{"formula": "MnFe₃(PO₄)₄", "sg": "#31", "xc": "hybrid DFT (HSE06)", "max. abs. magnetic moment per Fe atom (within atomic spheres) [μ_B]": 4.02, "max. abs. magnetic moment per Mn atom (within atomic spheres) [μ_B]": 3.28}
{"formula": "C12H8Br2GeN2", "sg": "C2/c", "xc": "hybrid DFT (HSE06)", "calculated min. direct gap [eV]": 2.34, "bandgap calculated with spin–orbit coupling (SOC) [eV]": 2.23}